Simulation summary

PET-OMat-S+D3(BJ) (machine-learned potential) run on Sn₃GeO₈ in #115, biaxially strained by +2% in the (110) plane finished: total energy per atom referenced to zero strain = 5.884 meV/atom, avg. in-plane stress (+ = tension) = 3.529 GPa
DFT (PBEsol) run on Mn₂InAl in #123 finished: elastic constant C12 = 59.09 GPa, elastic constant C13 = 95.24 GPa, elastic constant C33 = 166.1 GPa, elastic constant C44 = 92.49 GPa, largest single-site spin moment (m_max) = 2.465 μ_B, Poisson's ratio (Voigt–Reuss–Hill average) = 0.258
GAM run on Ba₂Sr₂P₂O in #139 finished: theoretical E_gap = 0.76 eV
r2SCAN meta-GGA run on ScBN₂ in #160 (remark: doubtful) finished: electron effective mass = 1.50 m₀
r2SCAN meta-GGA run on Sn₃Si₆C in #44 finished: transverse elastic wave velocity in the polycrystal = 3.417 km/s, Θ_D (elastic) = 404.7 K
RPA@r2SCAN run on NbV₂Mo in #5 (remark: doubtful: it includes the strain energy of another functional's geometry) finished: mixing energy relative to V₃Mo and Nb₃Mo in the Immm structure = 48.02 meV/atom
HSE06 hybrid DFT run on Au₂In₂B in #71 finished: atomic volume = 19.3 A^3/atom
DFT (PBEsol) run on SrMn₂F₆ in #162 finished: wavenumber of the lowest-lying optical phonon at the Brillouin zone centre (negative if imaginary) = 83.62 cm^-1
HSEsol run on CaYAg₂Ge₂ in #164 finished: theoretical E_gap = 0.00 eV
DFT (PBEsol) run on GaP in I4/m, at 1 GPa finished: D(E) averaged from about 0.2 eV below to about 0.2 eV above E_F = 0.341 states/eV per atom
MACE-MPA-0 (machine-learned potential) run on ZrTiBSe in #187 finished: G_VRH = 86.30 GPa, VRH Young's modulus = 216.1 GPa, elastic constant C11 = 244.8 GPa, elastic constant C12 = 79.12 GPa, elastic constant C13 = 103.9 GPa, elastic constant C33 = 244.3 GPa
PET-OMat-S (machine-learned potential) run on SnC in Cm finished: atomic volume = 16.8 A^3/atom